Within DFT-r2SCAN, an Au_Zr center in reidite (ZrSiO4) in I41/a (25% Au) is found to have a total spin moment per cell of 1 Bohr magnetons and a highest spin magnetic moment among all atomic sites of 0.408 Bohr magnetons.
An As_Te center (next to 3 Ba, 2 Ca and 1 Sr) in Ba2SrCaTe4 in P2/m (4.17% As) was studied in DFT-PBEsol (remark: doubtful), where its total spin moment per cell equals 0.496 Bohr magnetons and its highest spin magnetic moment among all atomic sites equals 0.235 Bohr magnetons.
Within DFT-PBEsol, a neutral Mn-on-S antisite in Zr6MnS2 in P31m (27-atom cell) (remark: doubtful) is found to have a total spin moment per cell of 1.39 Bohr magnetons.
A P_S center (1-fold site) in BiSbOS2 in P4/nmm (25% P) was studied in HSE06+D3(BJ) (remark: doubtful), where its total spin moment per cell equals 1 Bohr magnetons and its highest spin magnetic moment among all atomic sites equals 0.341 Bohr magnetons.
Within DFT (LDA), a Ge_Ga center (site 2 of 2) in Ga3Al2B3P8 in P222 (1 in 6) (remark: doubtful) is found to have a total spin moment per cell of 0.000 Bohr magnetons and a highest spin magnetic moment among all atomic sites of 0.000 Bohr magnetons.
A neutral N_i center in Li4Ca3Si2N6 in C2/m (30-atom cell) was studied in DFT-r2SCAN, where its total spin moment per cell equals 1 Bohr magnetons and its highest spin magnetic moment among all atomic sites equals 0.247 Bohr magnetons.
Within DFT-r2SCAN, a Si_P center in In3P2O8 in I-43d (1 in 8) is found to have a total spin moment per cell of 1 Bohr magnetons and a highest spin magnetic moment among all atomic sites of 0.038 Bohr magnetons.
Within rVV10, Bi substituting for Nb (site 1 of 2) in ZrNb2MoS8 in P3m1 (1 in 6) (remark: doubtful) is found to have a total spin moment per cell of 1.62 Bohr magnetons.
Within DFT-r2SCAN, a Na_Ba center in Ba3GeO5 in P-43m (1 in 12) is found to have a total spin moment per cell of 1 Bohr magnetons and a highest spin magnetic moment among all atomic sites of 0.306 Bohr magnetons.
A Be_Te center in beta-TeO3 (1 in 8) was studied in DFT-PBEsol, where its total spin moment per cell equals 4 Bohr magnetons and its highest spin magnetic moment among all atomic sites equals 0.534 Bohr magnetons.
A Ti_Cu center in chalcopyrite CuInTe2 (1 in 8) was studied in PBEsol+SOC (remark: doubtful: the moment doesn't fit the electron count, so bands are partly filled on this k-mesh), where its total spin moment per cell equals 2.191 Bohr magnetons, its highest spin magnetic moment among all atomic sites equals 1.351 Bohr magnetons and its maximum magnitude of the site-projected orbital moment equals 0.039 Bohr magnetons.
An Ag_Ni center (site 2 of 3) in Ba6Ni5O15 in R32 (1 in 5) was studied in AM05, where its total spin moment per cell equals 5 Bohr magnetons and its highest spin magnetic moment among all atomic sites equals 1.734 Bohr magnetons.
Within r2SCAN+D3(BJ), a P_S center (site 1 of 3) in HfPt2S3Se3 in P3m1 (1 in 12) (remark: doubtful: the moment doesn't fit the electron count, so bands are partly filled on this k-mesh) is found to have a total spin moment per cell of 0.560 Bohr magnetons and a highest spin magnetic moment among all atomic sites of 0.088 Bohr magnetons.
Within r2SCAN+rVV10, a P_Si center in γ-Ni2SiO4 (1 in 8) is found to have a total spin moment per cell of 31 Bohr magnetons and a highest spin magnetic moment among all atomic sites of 1.675 Bohr magnetons.
Within DD-PBE0, As substituting for Te (next to 4 Cd) in PbCd3Se2Te2 in Cm (1 in 8) (remark: doubtful) is found to have a total spin moment per cell of 0.000 Bohr magnetons and a highest spin magnetic moment among all atomic sites of 0.000 Bohr magnetons.
Within GAM, a Cu_Ni center in trirutile NiTa2O6 (1 in 4) (remark: doubtful: the moment doesn't fit the electron count, so bands are partly filled on this k-mesh) is found to have a total spin moment per cell of 6.041 Bohr magnetons and a highest spin magnetic moment among all atomic sites of 1.563 Bohr magnetons.
Within DFT-r2SCAN, an O_F center (site 1 of 2) in trirutile-type Li2TiF6 (8.33% O) is found to have a total spin moment per cell of 1 Bohr magnetons and a highest spin magnetic moment among all atomic sites of 0.747 Bohr magnetons.
A N_O center (site 1 of 4) in CuZnP2O7 in C2 (1 in 28) was studied in DFT-r2SCAN, where its total spin moment per cell equals 5 Bohr magnetons and its highest spin magnetic moment among all atomic sites equals 0.754 Bohr magnetons.
Within DFT-r2SCAN, an As_O center (site 1 of 5) in BaMgTe2O7 in Ama2 (1 in 28) is found to have a total spin moment per cell of 1 Bohr magnetons and a highest spin magnetic moment among all atomic sites of 0.470 Bohr magnetons.
Within DFT-HSE06, a vanadium atom occupying a Si lattice site (site 4 of 4) in SiO2 in C2 (25% V) is found to have a total spin moment per cell of 1 Bohr magnetons and a highest spin magnetic moment among all atomic sites of 0.728 Bohr magnetons.
Within DFT-r2SCAN, a Ca_Mg center in Rb2MgMnF6 in P4/mmm (1 in 4) (remark: not the ground state) is found to have a total spin moment per cell of 20 Bohr magnetons and a highest spin magnetic moment among all atomic sites of 4.395 Bohr magnetons.
A Pd_Bi center in rhombohedral double perovskite Ba2BiTaO6 (1 in 4) was studied in DFT-r2SCAN (remark: doubtful: the moment doesn't fit the electron count, so bands are partly filled on this k-mesh), where its total spin moment per cell equals 1.75 Bohr magnetons and its highest spin magnetic moment among all atomic sites equals 1.257 Bohr magnetons.
Within DFT-r2SCAN, a neutral V_Pb center (4-fold site) in Pb4F7I in Cmcm (24-atom cell) (remark: doubtful: the moment doesn't fit the electron count, so bands are partly filled on this k-mesh) is found to have a total spin moment per cell of 1.501 Bohr magnetons and a highest spin magnetic moment among all atomic sites of 0.557 Bohr magnetons.
Within DFT-r2SCAN, a neutral V_Bi center in LaTl2BiSe4 in P2/m (32-atom cell) (remark: doubtful: the moment doesn't fit the electron count, so bands are partly filled on this k-mesh) is found to have a total spin moment per cell of 0.666 Bohr magnetons and a highest spin magnetic moment among all atomic sites of 0.093 Bohr magnetons.